Calculated properties

hybrid DFT (HSE06) predicts that Ga on Zn's site next to a vacancy of In in InGaZnO4 (P2/m) (Ga and Zn ordered in rows, charge -1, spin 1/2, on the In site with 6 O at a mean 2.19 Å, about Cs symmetry, nucleus: Zn with 5 O at 1.96 to 2.22 Å, 2.02 Å from the atom with the most spin) has a quadrupole coupling eQVzz/h of ⁶⁷Zn of -8.30 MHz, a field-gradient asymmetry η of 0.51, a net spin on the atom (in its Voronoi cell) of 0.006 electrons, a net s spin on the atom (in its PAW sphere) of -0.004 electrons, a net p spin on the atom (in its PAW sphere) of -0.004 electrons and a net d spin on the atom (in its PAW sphere) of 0.014 electrons.
harmonic transition-state theory on optB88-vdW//rev-vdW-DF2 gives decomposition of adsorbed CCHCHCC to adsorbed CHCC and adsorbed CHC on the Mo(111) surface (remark: the same calculation in rev-vdW-DF2 missed its lab check on barriers; a much lower path may exist) a log10 of the forward rate constant in s⁻¹ (200 °C) of 0.9, a log10 of the forward rate constant in s⁻¹ (300 °C) of 3.1, a log10 of the forward rate constant in s⁻¹ (400 °C) of 4.7 and a log10 of the backward rate constant in s⁻¹ (300 °C, per site at unit coverages) of -0.9.
transition-state theory on HSE06-D3(BJ)//r2SCAN+rVV10 with a CCSD(T) cluster correction gives the reaction SiH2Cl2(g) → SiHCl2* + H* (dissociative adsorption) at two bonded surface atoms (bare Ge and bare Ge) on otherwise H-passivated Si(110) surface (1.25 nm² cell) (remark: r2SCAN+rVV10 missed its lab check on barriers) a log10 of the rate constant of crossing the barrier in s⁻¹ (from the adsorbed state, 800 °C) of 8.0 and a log10 of the rate constant of crossing the barrier in s⁻¹ (from the adsorbed state, 1000 °C) of 8.6.
harmonic transition-state theory on rev-vdW-DF2 predicts that Ru(CO)2* → Ru(CO)* + CO* on Ru(0001) precovered with 3.9 N atoms/nm² (1.02 nm² cell) (remark: this method missed its lab check on clean surfaces' barriers; the barrier may be too high, as the path starts above the reactants' lowest state; the search may have missed a lower arrangement of the layer) has a log10 of the forward rate constant in s⁻¹ (200 °C) of 6.5, a log10 of the forward rate constant in s⁻¹ (300 °C) of 7.5, a log10 of the forward rate constant in s⁻¹ (400 °C) of 8.2 and a log10 of the backward rate constant in s⁻¹ (300 °C, per site at unit coverages) of 9.1.
DFT (r2SCAN) gives a Zn atom (bonded to 4 O; 2.95 Å from the defect) at an O vacancy holding two H (charge 0; as two H on metals; the missing O was bonded to 3 In and 1 Zn; nearest metals Zn at 1.9 Å, In at 2.1 Å, In at 2.2 Å, In at 2.7 Å and Zn at 3.2 Å) in amorphous indium zinc oxide with an atomic In:Zn ratio of 1:1 (remark: such values missed their lab check; a learned potential made the glass) a quadrupole coupling C_Q of ⁶⁷Zn of 10.6 MHz and a field-gradient asymmetry η of 0.46.
r2SCAN+rVV10 predicts that the reaction Al-O + H2O → Al-OH + H-O of one molecule with one Al-O bond in amorphous Al2SiO5 network (at one 1.87 Å bond picked as typical, with the attacked Al bonded to 5 O, and the leaving O to 4 Al at angles of 84°, 123° and 138° to the bond) (remark: a learned potential made the glass; other bonds change too) has a zero-point correction to the energy of the molecule beside the bond before it reacts (relative to the free gas and the empty glass) of 0.16 eV and a zero-point correction to the reaction energy (from the free gas and the empty glass) of 0.18 eV.
ωB97X-D3(BJ) predicts that gaseous Mg(NH2) (name: amidomagnesium) has a harmonic wavenumber (mode 1 of 6 in ascending order) of 301 cm-1, a harmonic wavenumber (mode 2 of 6 in ascending order) of 471 cm-1, a harmonic wavenumber (mode 3 of 6 in ascending order) of 678 cm-1, a harmonic wavenumber (mode 4 of 6 in ascending order) of 1559 cm-1, a harmonic wavenumber (mode 5 of 6 in ascending order) of 3574 cm-1 and a harmonic wavenumber (mode 6 of 6 in ascending order) of 3653 cm-1.
HSE06-D3//r2SCAN+rVV10 predicts that atomic O adsorbed on α-quartz SiO2(10-10) with 7.6 vicinal silanols per nm² (coverage 0.76 per nm², reacted: O2H (with OH from the surface, on Si)) (remark: the same calculation in r2SCAN+rVV10 missed its lab check; other products may be lower) has a reactive adsorption energy from the gas (negative if exothermic) of -1.42 eV.
r2SCAN+rVV10 on rescaled rev-vdW-DF2 geometries predicts that B in place of one Ti atom 1.1 Å below the Si/Ti-terminated Ti5Si3(0001) surface (B relaxes off the site) (remark: the same calculation in rev-vdW-DF2 missed its lab check on pure metals; the slab may have a lower magnetic state) has a substitution energy (B taken from gaseous BH3 minus 3/2 H2, Ti returned to solid Ti) of 2.19 eV and a segregation energy (from the like site 3.8 Å deep, negative if this site is favored) of 0.00 eV.
ωB97M-V/SMD//B3LYP-D4 with no outer waters gives the C3H5N2 monocation in an aqueous medium (singlet, protonated at ring N ×2; ligand, in any protonation state: imidazole) a HOMO energy of -9.992 eV, a LUMO energy (may be a diffuse state) of 1.126 eV, a continuum solvation energy of -263.1 kJ/mol and a dipole moment (about the center of mass) of 2.12 D.
rev-vdW-DF2 gives EtCOOH adsorbed on bare Cu(111) (coverage 1.14 per nm², intact) a shortest bond from adsorbate O to surface Cu of 2.10 Å.
RPA+rSE@PBEsol//r2SCAN+rVV10 predicts that HCl adsorbed on clean Si(100)-(2×2), primitive cell, buckled dimers (coverage 0.85 per nm², intact) (remark: not checked against measurements; at best metastable, as a reacted form is lower in r2SCAN+rVV10) has an adsorption energy (negative if bound) of -0.33 eV.